DFT results

Calculations on Ga$_4$InN$_5$ (R3m) (under biaxial strain of +3% in the (0001) plane) with PBEsol yield an average electron effective mass of 0.10 m_e.
Calculations on titanium nitride (under uniaxial strain of +0.5% in the [111] direction) with PBE (remark: without LO-TO splitting) yield a highest phonon wavenumber at q = 0 (without LO–TO splitting) of 503 1/cm.
With MACE-MPA-0 (machine-learned potential), we obtain for Ti$_2$ZrPb$_3$O$_9$ (P4/mmm) a mean atomic volume of 13.4 Å^3/atom.
With optB88-vdW, we obtain for V$_2$Mo$_2$S$_7$Se (Pm) an electronic DOS in a window of about ±0.4 eV centered on the Fermi energy of 0.336 states/eV per atom, a spin polarization near the Fermi level of -16.13 % and a largest atomic spin magnetic moment of 0.565 μB.
With PBE+D3(BJ), we obtain for PtTiSe$_4$ (P2/m) (8 GPa) (remark: doubtful) an electronic DOS in a window of about ±0.2 eV centered on the Fermi energy of 0.276 states/eV per atom.
Calculations on InSc$_5$N$_6$ (C2/m) (under biaxial strain of +2% in the (001) plane) with PET-MAD-S 1.6+D3(BJ) (machine-learned potential) yield a strain energy E$_s$ of 11.20 meV atom⁻¹ and an average in-plane normal stress (+ tensile, − compressive) of 7.477 GPa.
Calculations on Ni$_3$Co$_2$Si$_{10}$ (Immm) (under uniaxial strain of -1.5% in the [100] direction) with SevenNet-l3i5 (machine-learned potential) yield a mean atomic volume of 13.0 Å^3/atom.
Calculations on In<sub>2</sub>GaAlSb<sub>4</sub> (Cm) (ε<sub>biax</sub> = +4.5% in the (001) plane) with r²SCAN yield a mean atomic volume of 33.8 Å^3/atom.
With HSEsol, we obtain for In$_4$Cl$_3$Br (P4/mmm) (4.5 GPa) a calculated E$_g$^dir of 0.820 eV.
With PBE, we obtain for wurtzite magnesium oxide (+3% [11-20]/[1-100] shear strain) a strain energy E$_s$ of 1.670 meV atom⁻¹ and a shearing stress of 1.404 GPa.
Calculations on CoAg (P-6m2) (-2.4% uniaxial strain along [1-100]) with PBEsol yield a mean atomic volume of 13.7 Å^3/atom.
Calculations on Zn$_3$CdS$_4$ (P3m1) (under uniaxial strain of +1.2% in the [1-100] direction) with PBEsol yield an average electron effective mass of 0.16 m_e.
Calculations on zinc-blende ZnS (F-43m) (+1.6% uniaxial deformation along [001], cell otherwise fixed) with Stillinger-Weber (force field) yield a strain energy E$_s$ of 1.526 meV atom⁻¹ and a σ$_{uniaxial}$ (tensile > 0) of 1.509 GPa.
Calculations on 2H-WSe2 (P63/mmc) with rev-vdW-DF2 yield a lowest ω$_{opt}$(Γ) (< 0 if imaginary) of 13.28 1/cm.
Calculations on Be5Sc (P6/mmm) with r²SCAN yield an electronic DOS in a window of about ±0.2 eV centered on the Fermi energy of 0.258 states/eV per atom.
With TPSS, we obtain for SnPbSSe (Pm) an average electron effective mass of 0.18 m_e.
Calculations on NbTa$_2$Si$_6$ (C222) ((001)-plane biaxial strain: +2.4%, cell clamped out of plane) with PET-OMAD-S (machine-learned potential) yield a strain energy E$_s$ of 18.97 meV atom⁻¹ and an average in-plane normal stress (+ tensile, − compressive) of 8.355 GPa.
With PBEsol, we obtain for Co$_3$SeSn$_2$Te (R3m) (under biaxial strain of -4.5% in the (10-10) plane) a c-axis lattice parameter of 13.48 Å, a D$_{calc}$ of 9.137 g/cm^3, an average distance from each atom to its closest neighbor of 2.360 Å, a minimum first-shell coordination distance d$_{min}$ of Te of 2.373 Å, a maximum first-shell Te–neighbour separation r$_{max}$ of 2.379 Å and a strain perpendicular to the (10-10) plane of 4.428 %.
Calculations on Pt6Ge2Si (P-62m) (-1% uniaxial strain along [1-100]) with LDA yield an average transverse strain of 0.453 %.
With PBE, we obtain for CsYMn2O6 (P-6m2) an enthalpy of formation of -1.80 eV atom⁻¹.
With r²SCAN, we obtain for HgCdSe$_2$ (P-4m2) a lowest ω$_{opt}$(Γ) (< 0 if imaginary) of 20.57 1/cm.
With PET-OMat-S (machine-learned potential), we obtain for Mg2Mn2N (P4/mmm) (remark: not the ground state) a lowest ω$_{opt}$(Γ) (< 0 if imaginary) of 100.3 1/cm.
Calculations on Al$_4$Sc$_3$YN$_8$ (R-3m) with PET-MAD-S 1.6+D3(BJ) (machine-learned potential) yield a lowest ω$_{opt}$(Γ) (< 0 if imaginary) of 165.3 1/cm.
With PBE, we obtain for Al$_3$BiO$_6$ (Pm) a calculated band-gap energy of 0.85 eV.